Calculated properties

isolated Ru atom on Cu(100) precovered with 1/4 monolayer of N by PBEsol (remark: not checked against measurements; the added element's arrangement is assumed) → lowest hopping diffusion barrier 0.910 eV
a single Rh adatom on Rh(111) with a quarter monolayer of C by PBEsol (remark: not checked against measurements; the search for paths was incomplete; the added element's arrangement is assumed) → lowest hopping diffusion barrier 1.614 eV
a single Mo adatom on Ru(0001) with Si in a quarter of its top layer by r²SCAN+rVV10 (remark: not checked against measurements; the slab's magnetism may be an artefact; the added element's arrangement is assumed) → lowest hopping diffusion barrier 0.579 eV
isolated Ir adatom on Ta(110) under 3% biaxial compressive strain by r²SCAN+rVV10 (remark: not checked against measurements) → lowest hopping diffusion barrier 0.755 eV